Cd₂TiGeO₆ (R3, No. 146)
functional: PBEsol+U
directional harmonic mean hole mass ⟨1/m_h*⟩⁻¹: 1.278 m₀

CdSn₂O₃ (C2/m, No. 12), under uniaxial strain of +2.4% in the [010] direction
functional: r²SCAN+D3(BJ)-ATM
directional harmonic mean hole mass ⟨1/m_h*⟩⁻¹: 1.259 m₀
strain energy per atom: 4.733 meV per atom
σ (uniaxial, tension positive): 3.591 GPa

NaBaHfBiO₆ (F-43m, No. 216), under uniaxial strain of -2.25% in the [110] direction, other dimensions fixed
functional: r2SCAN
remark: doubtful
directional harmonic mean hole mass ⟨1/m_h*⟩⁻¹: 1.459 m₀

Zn2SnGeN4 (Pc), +1.5% uniaxial strain along [001], other dimensions held
functional: PBE
remark: doubtful: the differences between the cells may be largely numerical noise or rounding
directional harmonic mean hole mass ⟨1/m_h*⟩⁻¹: 0.262 m₀

Sr2ZrTiO6 (Amm2)
functional: PBE
remark: doubtful
directional harmonic mean hole mass ⟨1/m_h*⟩⁻¹: 1.436 m₀

ordered W₀.₅Mo₀.₅O₃ (P4mm, No. 99)
functional: r2SCAN
remark: doubtful
directional harmonic mean hole mass ⟨1/m_h*⟩⁻¹: 1.606 m₀

ordered Hf₀.₅Zr₀.₅S₂, free-standing 2D crystal
functional: PBE
directional harmonic mean hole mass ⟨1/m_h*⟩⁻¹: 0.249 m₀

ordered In₀.₂₅Ga₀.₅Al₀.₂₅As (Cm, No. 8), under uniaxial strain of -0.75% in the [001] direction
functional: TASK
directional harmonic mean hole mass ⟨1/m_h*⟩⁻¹: 0.198 m₀

ordered Ga₀.₁₂₅Al₀.₈₇₅As₀.₅Sb₀.₅ (Cm, No. 8), -1.5% (100) biaxial strain
functional: PBEsol
directional harmonic mean hole mass ⟨1/m_h*⟩⁻¹: 0.205 m₀
strain energy per atom: 5.141 meV per atom
average in-plane stress (tensile positive): -2.135 GPa

ordered PtSSe₀.₂₅Te₀.₇₅ (R3m, No. 160)
functional: rSCAN
directional harmonic mean hole mass ⟨1/m_h*⟩⁻¹: 1.139 m₀

HfSiC₂ (R3m, No. 160)
functional: PBEsol
remark: doubtful
directional harmonic mean hole mass ⟨1/m_h*⟩⁻¹: 1.258 m₀

ordered Ba₀.₅Sr₀.₅TiO₃ (I4mm, No. 107)
functional: LDA
remark: doubtful
directional harmonic mean hole mass ⟨1/m_h*⟩⁻¹: 1.088 m₀

Li2CdSiO4 (C2/m), -1.2% biaxial strain in the (001) plane
functional: PBE
directional harmonic mean hole mass ⟨1/m_h*⟩⁻¹: 1.268 m₀
strain energy per atom: 1.960 meV per atom
average in-plane stress (tensile positive): -2.666 GPa

LiMg₆GaO₈ (P4/mmm, No. 123), under uniaxial strain of +2% in the [110] direction
functional: MS2
directional harmonic mean hole mass ⟨1/m_h*⟩⁻¹: 1.446 m₀

ordered SbOCl₀.₅Br₀.₅, free-standing 2D crystal
functional: PBEsol
remark: doubtful
directional harmonic mean hole mass ⟨1/m_h*⟩⁻¹: 0.672 m₀

ordered Sn₀.₅Ge₀.₅O₂ (P-42₁m, No. 113), +4.5% [001]/[110] shear strain
functional: PBEsol
directional harmonic mean hole mass ⟨1/m_h*⟩⁻¹: 1.413 m₀
strain energy per atom: 7.194 meV per atom
shear component of the stress tensor: 4.739 GPa

Ge₂ZrSnO₆ (R3m, No. 160), -1% (10-10) biaxial strain
functional: LDA
remark: doubtful
directional harmonic mean hole mass ⟨1/m_h*⟩⁻¹: 1.852 m₀

KBiHf2O6 (Pmm2)
functional: PBE
remark: doubtful
directional harmonic mean hole mass ⟨1/m_h*⟩⁻¹: 1.757 m₀

Pb2ZrTiO6 (P4/mmm)
functional: LAK
directional harmonic mean hole mass ⟨1/m_h*⟩⁻¹: 0.488 m₀

ordered MoS₁.₅Se₀.₅ (Pmm2, No. 25), +1.2% (010) biaxial strain
functional: PBE+D3(BJ)
directional harmonic mean hole mass ⟨1/m_h*⟩⁻¹: 0.709 m₀
strain energy per atom: 3.873 meV per atom
average in-plane stress (tensile positive): 3.041 GPa

Pb₂SnTiO₆ (P4/mmm, No. 123)
functional: PBEsol
directional harmonic mean hole mass ⟨1/m_h*⟩⁻¹: 0.466 m₀

Zr₃Si₃N₈ (R-3m, No. 166)
functional: PBEsol
directional harmonic mean hole mass ⟨1/m_h*⟩⁻¹: 0.631 m₀

B2NP (Amm2), at 3 GPa
functional: rVV10
remark: doubtful
directional harmonic mean hole mass ⟨1/m_h*⟩⁻¹: 0.487 m₀

8H-ZnS
functional: PBEsol
directional harmonic mean hole mass ⟨1/m_h*⟩⁻¹: 0.389 m₀
observed: ZnS (wurtzite, P63mc): hole mass 0.6 m_e

CuAlSiO₄ (I2₁2₁2₁, No. 24), at p = 3 GPa
functional: r2SCAN
remark: doubtful
directional harmonic mean hole mass ⟨1/m_h*⟩⁻¹: 6.615 m₀

SeO₂ (Pmc2₁, No. 26), +2% (001) biaxial strain, out-of-plane dimension fixed
functional: PBE+D3(BJ)
directional harmonic mean hole mass ⟨1/m_h*⟩⁻¹: 2.491 m₀
strain energy per atom: 2.417 meV per atom
average in-plane stress (tensile positive): 1.467 GPa

rutile GeO₂ (P4₂/mnm, No. 136), under uniaxial strain of +1.6% in the [100] direction
functional: PBE
directional harmonic mean hole mass ⟨1/m_h*⟩⁻¹: 1.494 m₀
strain energy per atom: 1.269 meV per atom
σ (uniaxial, tension positive): 2.672 GPa

NaInO₂ (R-3m, No. 166), +0.8% (0001) biaxial strain
functional: PBEsol
remark: doubtful
directional harmonic mean hole mass ⟨1/m_h*⟩⁻¹: 1.580 m₀

LiKTa2O6 (R3)
functional: PBE
directional harmonic mean hole mass ⟨1/m_h*⟩⁻¹: 1.681 m₀

HfSnSSe₃ (P3m1, No. 156), +1% (0001) biaxial strain
functional: LDA
directional harmonic mean hole mass ⟨1/m_h*⟩⁻¹: 0.279 m₀

HfSnGe₂O₈ (I-4, No. 82), under uniaxial strain of +1.6% in the [001] direction, other dimensions fixed
functional: PBEsol
remark: doubtful
directional harmonic mean hole mass ⟨1/m_h*⟩⁻¹: 1.133 m₀

Hf₃S₅Se (P3m1, No. 156)
functional: PBE+D3(BJ)
directional harmonic mean hole mass ⟨1/m_h*⟩⁻¹: 0.299 m₀